{"compound": "Ba2CaYCo8O14", "space_group": "P1", "method": "r2SCAN+U", "electron mass (along [1−10]) [m_e]": 24}
{"compound": "Cr₂TiO₅", "space_group": "C2/c", "method": "r2SCAN+U", "electron mass (along c) [m_e]": 1.4, "electron mass (along b) [m_e]": 3.3}
{"compound": "Rb₃KMg₂Cl₈", "space_group": "P3̄m1", "method": "r2SCAN+rVV10", "electron mass (in the ab plane) [m_e]": 0.46, "electron mass (along c) [m_e]": 0.45}
{"compound": "Ca2TaVO6", "space_group": "P-1", "method": "r2SCAN+U", "electron mass (at 13° from [1−10]) [m_e]": 0.64, "electron mass (at 13° from [110]) [m_e]": 0.69}
{"compound": "RbTlMgF₄", "space_group": "I4mm", "method": "r²SCAN", "electron mass (in the ab plane) [m_e]": 0.43}
{"compound": "Ba3PtS2", "space_group": "Immm", "method": "r2SCAN+rVV10", "electron mass (along a) [m_e]": 0.47, "electron mass (along b) [m_e]": 0.83, "electron mass (along c) [m_e]": 2.2}
{"compound": "MgNb₄VO₁₂", "space_group": "P1", "method": "r2SCAN+U", "electron mass (at 2° from b) [m_e]": 0.88, "electron mass (at 2° from the normal to the bc plane) [m_e]": 1.4, "electron mass (normal to the ab plane) [m_e]": 16}
{"compound": "KScBr₄", "space_group": "C2/c", "method": "r2SCAN+rVV10", "electron mass (along c) [m_e]": 8.2, "electron mass (along b) [m_e]": 8.5, "electron mass (normal to the bc plane) [m_e]": 12}
{"compound": "Rb₂Ag₂MgBr₆", "space_group": "C2/m", "method": "r2SCAN+rVV10", "electron mass (along b) [m_e]": 0.30, "electron mass (at 5° from a) [m_e]": 0.37, "electron mass (at 5° from the normal to the ab plane) [m_e]": 0.44}
{"compound": "Dy₃CuSiSe₇", "space_group": "P6₃", "method": "r²SCAN", "electron mass (in the ab plane) [m_e]": 0.72, "electron mass (along c) [m_e]": 0.78}
{"compound": "Tl₂MnI₂Br₂", "space_group": "C2/m", "method": "r2SCAN+U+rVV10", "electron mass (along b) [m_e]": 0.58, "electron mass (at 19° from the normal to the ab plane) [m_e]": 0.66, "electron mass (at 19° from a) [m_e]": 1.0}
{"compound": "LaCu₃Te₃", "space_group": "R3̄", "method": "r2SCAN+rVV10", "electron mass (in the ab plane) [m_e]": 0.62, "electron mass (along c) [m_e]": 0.57}
{"compound": "Rb₂Zn₃(P₂O₇)₂", "space_group": "P2₁", "method": "r²SCAN", "electron mass (at 4° from [10−1]) [m_e]": 0.54, "electron mass (across that direction) [m_e]": 0.51}
{"compound": "Cs₃ErY₂Te₆", "space_group": "C2/m", "method": "r2SCAN+rVV10", "electron mass (along b) [m_e]": 0.41, "electron mass (along a) [m_e]": 0.42, "electron mass (normal to the ab plane) [m_e]": 0.60}
{"compound": "Ca2Zn2As3", "space_group": "C2/m", "method": "r²SCAN", "electron mass (along b) [m_e]": 0.22, "electron mass (at 15° from the normal to the ab plane) [m_e]": 0.24, "electron mass (at 15° from a) [m_e]": 1.2}
{"compound": "SrLa₃VO₈", "space_group": "Cmcm", "method": "r²SCAN", "electron mass (along a) [m_e]": 3.1, "electron mass (along c) [m_e]": 4.3}
{"compound": "NaCuF2", "space_group": "R-3m", "method": "r²SCAN", "electron mass (in the ab plane) [m_e]": 1.9, "electron mass (along c) [m_e]": 0.68}
{"compound": "Na₃DyBr₆", "space_group": "R3", "method": "r2SCAN+rVV10", "electron mass (in the ab plane) [m_e]": 2.7, "electron mass (along c) [m_e]": 14}
{"compound": "CsZn₄(BO₃)(PO₄)₂", "space_group": "P2₁/m", "method": "r²SCAN", "electron mass (at 2° from [101]) [m_e]": 0.46, "electron mass (across that direction) [m_e]": 0.50}
{"compound": "CsMgAlH₆", "space_group": "Imma", "method": "r²SCAN", "electron mass (along a) [m_e]": 0.67, "electron mass (along b) [m_e]": 0.72, "electron mass (along c) [m_e]": 0.80}
{"compound": "Ba₃Sc₂O₅F₂", "space_group": "I4/mmm", "method": "r²SCAN", "electron mass (in the ab plane) [m_e]": 0.68, "electron mass (along c) [m_e]": 0.90}
{"compound": "K₂FeVS₄", "space_group": "Fddd", "method": "r2SCAN+rVV10", "electron mass (along a) [m_e]": 0.64}
{"compound": "K2PuTiTe4", "space_group": "P2/m", "method": "r2SCAN+rVV10", "electron mass (along b) [m_e]": 3.2, "electron mass (along a) [m_e]": 3.6}
{"compound": "Er(SeO₃)F", "space_group": "P2₁/c", "method": "r²SCAN", "electron mass (at 8° from the normal to the bc plane) [m_e]": 1.0, "electron mass (along b) [m_e]": 1.7, "electron mass (at 8° from c) [m_e]": 3.7}